HSE06 run on chalcopyrite AgInSe2 finished: theoretical largest gap near EF = 1.052 eV, theoretical E_gap (HOMO-LUMO) = 1.052 eV [expt.: band gap = 1.18 eV]
LDA run on monoclinic LaPO4, neutral H in an interstitial position, 24-atom supercell, referenced to the pure elements (remark: doubtful: it includes the strain energy of another functional's geometry) finished: formation energy = 3.08 eV